Calculations on a (11-20) slab of ZnInAsTe (R3m, rhombohedral) (slab thickness = 6.4 Å) with HSEsol+SOC yield a calculated band gap of 1.32 eV.